Computed values

According to B3LYP-D4/C-PCM, TS3 for Zr–O bond cleavage in Zr(OH)3-OZr(OH)3 (ZrO2 cluster model) by aqueous HF2⁻ (2 further explicit waters, etchant at 1 mol/L, a path on which the metal first binds the new group; at this point: H transfer) has a Zr–O distance to the leaving group of 2.142 Å and a magnitude of the imaginary wavenumber of 1326 cm⁻¹.